First-principles data

| crystal | case | functional | remark | shortest bond length Mg-O [Å] | longest bond length Mg-O [Å] | bond length Mg-F (to the adsorbate) [Å] |
|---|---|---|---|---|---|---|
| bare MgO(100) | surface Mg atom (bonded to 3 O, and to F of the adsorbate; 0.6 Å above the adsorbate-free surface's top heavy atom) beside reacted XeF2 (split into Xe (with no bond to the surface) and 2 × F (on Mg)), coverage 0.71 per nm² | r2SCAN+rVV10 | other products may be lower | 1.97 | 2.10 | 1.96 |